Within PET-OMAD-S (machine-learned potential), Pd6BC (P312) is found to have a formation enthalpy of -0.06 eV per atom.